DFT results

| Crystal | Case | Method | N Bader charge (one atom, 1.2 Å from the defect center) [e] | N Bader charge (one atom, 2.4 Å from the defect center) [e] | Average partial charge from Bader analysis of 2 aluminum atoms 2.4 Å away from the defect center [e] | q<sub>Bader</sub>(N) at 2.8 Å from the defect centre (mean of 2 atoms, lower-valued of 2 distinct sets there) [e] | Average Bader charge of 2 N atoms 2.8 Å from the defect center (higher-valued of 2 types at that distance) [e] | Average partial charge from Bader analysis of 2 aluminum atoms 3.0 Å away from the defect center [e] |
|---|---|---|---|---|---|---|---|---|
| aluminium nitride | B-Ge pair (BAl–GeAl), in the q = -1 charge state | r2SCAN | -2.28 | -2.31 | 2.41 | -2.37 | -2.19 | 2.41 |